crystal & theory & remark & result \\
\hline
amorphous Si0.6Al0.2B0.2O0.554N0.831 & r²SCAN with HSE06's shift & a learned potential made the glass & computed Tauc optical gap 5.17 eV; refractive index (633 nm) 1.818 \\
amorphous Si0.9B0.1O1.807N0.095 & r²SCAN with HSE06's shift & a learned potential made the glass & computed Tauc optical gap 7.65 eV; refractive index (633 nm) 1.498 \\
amorphous 47.1La2O3-42.6MgO-10.3SiO2 (mol%) & r²SCAN with HSE06's shift & a learned potential made the glass & computed Tauc optical gap 5.08 eV; refractive index (633 nm) 1.989 \\
amorphous Si86Sr14 oxide & r²SCAN with HSE06's shift & a learned potential made the glass & computed Tauc optical gap 6.86 eV; refractive index (633 nm) 1.526 \\
amorphous Sb21As20In14Se45 & r²SCAN with HSE06's shift & a learned potential made the glass; this method failed a lab check: Tauc gap, between like materials & computed Tauc optical gap 0.981 eV \\
amorphous As23Si7Se70 & r²SCAN with HSE06's shift & a learned potential made the glass; this method failed a lab check: Tauc gap, between like materials & computed Tauc optical gap 1.66 eV \\
amorphous 29.1Al2O3-51.4SiO2-13.5ZrO2-6.1B2O3 (mol%) & r²SCAN with HSE06's shift & a learned potential made the glass & computed Tauc optical gap 5.91 eV; refractive index (633 nm) 1.652 \\
amorphous 75.8SiO2-18.6Al2O3-5.6P2O5 (mol%) & r²SCAN with HSE06's shift & a learned potential made the glass & computed Tauc optical gap 6.84 eV; refractive index (633 nm) 1.513 \\
amorphous Sb30Ga23Te47 & r²SCAN with HSE06's shift & a learned potential made the glass; this method failed a lab check: Tauc gap, between like materials & computed Tauc optical gap 0.523 eV \\
amorphous As13Se87 & r²SCAN with HSE06's shift & a learned potential made the glass; this method failed a lab check: Tauc gap, between like materials & computed Tauc optical gap 1.37 eV \\
amorphous Sb56Te31Se13 & r²SCAN with HSE06's shift & a learned potential made the glass; this method failed a lab check: Tauc gap, between like materials & computed Tauc optical gap 0.530 eV \\
amorphous 53.8Ta2O5-46.2SiO2 (mol%) & r²SCAN with HSE06's shift & a learned potential made the glass & computed Tauc optical gap 4.93 eV; refractive index (633 nm) 1.929 \\